Within r2SCAN and HSE06, AgV2O6 (space group P-1) is found to have a max. polar LO freq. of 932 cm-1.
double perovskite Sr2EuSbO6 was studied in r2SCAN and HSE06, where its max. polar LO freq. equals 706 cm-1.